Compound & Symmetry & Case & Theory & Remark & Result & expt. \\
\hline
bare W(110) & - & F atom (bonded to 2 W of the surface; one of 2 alike) of reacted F2 (split into 2 × F (on W)), coverage 0.88 per nm² & PBEsol ΔSCF on r2SCAN+rVV10 geometries & not checked against measurements; other products may be lower & F 1s binding energy shift relative to F bonded to F in gas-phase F2, after adding the work function of the adsorbate-free surface -7.43 eV & - \\
ferroelectric lithium metaniobate & No. 161 & Sn_Nb defect & DFT-HSE06 & the host's gap is unsure; not checked against measurements & (-/3+) thermodynamic transition level above the valence band edge 1.21 eV; (-/3+) thermodynamic transition level below the conduction band edge 4.02 eV & - \\
gas-phase reaction LaCl2(SH) → LaCl2 + SH & - & - & ωB97M-V//PBE0-D3(BJ) & not checked against measurements & enthalpy of bond dissociation at 298 K 398.7 kJ/mol; reaction free energy at 298 K and 1 bar 360 kJ/mol; reaction free energy at 500 K and 1 bar 332 kJ/mol; reaction free energy at 700 K and 1 bar 305 kJ/mol & - \\
amorphous mixed oxide of indium, gallium and zinc in the atomic proportions 2:1:1 & - & In atom (with a share of the trapped electrons; neighbours O at 2.21, 2.23, 2.28 and 2.49 Å; nearest metal Zn at 2.86 Å; 4.08 Å from the defect) at interstitial H (charge -1; as a hydroxyl; nearest metals Ga at 2.3 Å, Ga at 2.4 Å, Zn at 2.6 Å, Zn at 2.6 Å and Zn at 2.6 Å) & r2SCAN ΔSCF & not checked against measurements; a learned potential made the glass; it may ionize in a larger cell; metals trap two of the electrons, and in HSE06 such forms are almost never as stable as charge +1; without the cell's charged background, about 0.2 eV higher per unit of positive charge & In 3d BE shift vs. mean In BE of the defect-free film -0.47 eV & - \\
amorphous Al2O3 with 7.2 OH per nm² & - & inhibitor layer of hexamethyldisilazane (bound by SiMe3(NHSiMe3) + H* → SiC3H9* + SiC3H11N), 1.11 nm² cell & rev-vdW-DF2//r2SCAN+rVV10 & r2SCAN+rVV10 missed its lab check on layers' densities and losses; one patch of a glass that a learned potential made; the slab has a lower form; this layer may not form & areal density at saturation (limit: no sites left, or further molecules bound more than 0.5 eV less strongly than the first) 2.7 molecules per nm² & - \\
SiO2 (amorphous, 4.1 surface OH per nm²) & - & intact adsorbed Mo(C6H6)2, adsorption density 0.69 nm⁻² & r2SCAN on r2SCAN+rVV10 geometries & one small patch, and a learned potential made the glass; the surface is metastable, as it has a lower form & adsorbate-induced VL shift vs. the surface before adsorption -0.33 eV & - \\
ZrF4 (β polymorph), (-111) surface & - & reaction Zr(CH3)* + F* + Al(CH3)3(g) → Zr(CH3)2* + AlF(CH3)2(g) at a top Zr atom (originally bonded to 6 F), 1.80 nm² slab cell & r2SCAN+rVV10 & not checked against measurements & reaction energy of the ligand uptake step 0.77 eV & - \\
Ru(dmbd)(CO)2 adsorbed on Ru(10-15) & - & dmbd: 2,3-dimethylbutadiene & rev-vdW-DF2 & a bond is so stretched that an adsorbate may be little more than its pieces & net atoms-in-molecules (AIM) charge of the adsorbate -1.05 e; ΔΦ upon adsorption (1 adsorbate per 1.69 nm²) -0.27 eV; maximum harmonic vibrational wavenumber of the adsorbate 3076 cm^-1 & - \\
titanium disilicide(010) & No. 70 & C54 structure, axes b < a < c, 16.7 Å slab, relaxed in the 1×1 cell, cut between atomic planes 1.20 Å apart, with Ti and Si outermost on both sides & DFT-r2SCAN & - & work function φ 3.79 eV & TiSi2 (Fddd): work function = 4 eV \\
EI fragmentation IrF2(NH2) + e⁻ → [NH2]⁺ + IrF2 + 2e⁻ (gas phase) & - & - & PBE0-D3(BJ)//ωB97X-D3(BJ) & not checked against measurements & thermodynamic threshold energy at 0 K 13.73 eV & - \\
tetragonal P42/nmc phase of ZrO2 with Ge on 3.12% of the cation sublattice and charge-uncompensated vacancies on 3.12% of the O sublattice & - & no applied stress, one SQS realization with cell contents Zr31GeO62 & r2SCAN+rVV10 & not checked against measurements & Hill average of the bulk modulus, K_H 183 GPa; shear modulus (Voigt–Reuss–Hill average) 56 GPa & - \\
indium gallium zinc oxide & No. 10 & Se_O defect, Ga and Zn ordered in rows, charge 0, on the O site with 1 Ga at 1.94 Å and 3 In at 2.21 to 2.23 Å, atom: Ga with 4 O at 1.90 to 1.93 Å and 1 Se at 2.30 Å, 2.3 Å from the defect & r2SCAN ΔSCF & such values missed their lab check, which had only other elements & E_B(Ga 2p) − E_B(Ga 2p, perfect crystal) 0.07 eV; Ga 2p BE shift due to initial-state effects, relative to the perfect lattice 0.33 eV; final-state term of the Ga 2p CLS (referenced to the defect-free bulk) -0.26 eV & - \\